Simulation summary

Compound	Space group	System	Functional	Result
SnZnO₂	Pm	under an applied pressure of 16 GPa	MACE-MPA-0 (machine-learned potential)	V/N 12.8 Å³ per atom
AlIn₃P₃As	Aem2	uniaxial strain ε = +1% along [010]	SevenNet-0 (machine-learned potential)	V/N 25.6 Å³ per atom
MgSnCd₂O₄	Pmm2	-	DFT (PBE)	lattice parameter along the a axis 3.577 Å; unit-cell edge length b 7.482 Å; cell parameter along the c axis 4.932 Å; ρ_calc 5.432 g cm⁻³; avg. NN distance r_NN 2.093 Å
Ru2NbVN4	Cm	-1.2% biaxial strain in the (001) plane	DFT (PBE)	near-Fermi-level density of states (DOS, window half-width ≈ 0.2 eV) 0.500 states/eV per atom; energy difference ΔE with respect to the unstrained lattice 3.947 meV atom⁻¹; ⟨σ_∥⟩ (tension positive) -5.352 GPa